When Al<sub>4</sub>PAs<sub>3</sub> in No. 160 is calculated with PET-OMAD-S (machine-learned potential), the minimum optical phonon frequency ω<sub>min</sub> at the Γ point (imaginary modes negative) is 56.38 cm⁻¹.
When NbZrCrN<sub>3</sub> in No. 107 is calculated with GGA-PBE, the D(E) averaged from about 0.4 eV below to about 0.4 eV above E<sub>F</sub> is 0.405 states/eV per atom.
When VSe (vanadium monoselenide) in No. 63 is calculated with GGA-PBEsol, the longest Se–X distance (X = first-shell neighbor) is 2.566 Å.
When Sc<sub>2</sub>InN<sub>3</sub> in No. 71 (ε_[100] = -1.2%, uniaxial) is calculated with DFT-LDA, the atomic volume is 11.3 A^3/atom.
We ran PBEsol+D3 on In<sub>4</sub>Se<sub>3</sub>S in No. 156 and found that its calculated minimum direct energy gap is 0.273 eV.
When HfZr<sub>2</sub>TiO<sub>8</sub> in No. 121 (ε_[001] = -1.6%, uniaxial) is calculated with GGA-PBE, the average transverse strain is 0.276 %.
When Mo<sub>2</sub>S<sub>3</sub>Te in No. 164 (P3m1 ordered phase, 5% dissimilar pairs) is calculated with GGA-PBE (remark: doubtful: it includes the strain energy of another functional's geometry), the energy difference ΔE with respect to the P3m1 arrangement having 20% dissimilar-atom pairs is 3.264 meV per atom.
When NdLiOS in No. 129 is calculated with MACE-MPA-0 (machine-learned potential), the B<sub>0</sub> is 77 GPa.
We ran MACE-MPA-0 (machine-learned potential) on MnFe2 in C2/m (-0.75% uniaxial strain along [100]) (remark: doubtful) and found that its strain energy is 0.378 meV per atom and its tension-positive uniaxial stress is -1.544 GPa.
We ran DFT-LDA on In2Te5 in I4/m (+2.25% uniaxial strain along [001]) and found that its calculated minimum direct energy gap is 0.797 eV.
We ran PET-OMat-S (machine-learned potential) on TiTaAl<sub>2</sub> in No. 123 and found that its G<sub>Hill</sub> is 68.87 GPa, its VRH-averaged elastic modulus E is 175.4 GPa, its c<sub>11</sub> is 262.6 GPa, its c<sub>12</sub> is 42.04 GPa, its c<sub>13</sub> is 97.33 GPa and its c<sub>33</sub> is 167.4 GPa.
When CrNbS<sub>4</sub> in No. 187 ((0001) biaxial strain, ε = +1.2%) is calculated with r2SCAN+rVV10 (remark: doubtful), the atomic volume is 18.3 A^3/atom.